Calculated properties

hybrid DFT (HSE06) gives interstitial H near the interface of SiO2 on GaN(1-100) (1.3 Å into the GaN from interface 2, bonded to 1 N at charge +1, bonded to 3 Ga at charge -1) (remark: one site in one model; its depth differs with its charge; this method missed its lab check) a +1/-1 trap level above the GaN valence band edge of 3.03 eV, a conduction band minimum of GaN minus the (+1/-1) charge transition level of 0.18 eV, an ε(+1/-1) − E$_{VBM}$, a-SiO$_2$ of 4.30 eV and a separation between the amorphous SiO$_2$ conduction-band edge and the +1/-1 trap level, E$_C$ − E$_t$ of 3.17 eV.

HISS predicts that nitrogen vacancy (V_N) in the vicinity of the Si$_3$N$_4$/GaN(1-100) interface (d = 1.6 Å from interface 2 into GaN, NN: 4 Ga) (remark: one site in one model; one charge is only metastable; a charge may be bound only by the small cell; the same calculation in HSE06 missed its lab check) has a -2/-3 trap level above the GaN valence band edge of 4.37 eV.

TASK predicts that V_N + H near the Al$_2$O$_3$/GaN(0001) interface (interface 2 (Al$_2$O$_3$ on N-polar GaN(000-1)), 6.2 Å into the GaN) (remark: one site in one model; the passivant doesn't stay bonded at the defect; the same calculation in HSE06 missed its lab check) has a +2/0 trap level above the GaN valence band edge of 1.74 eV.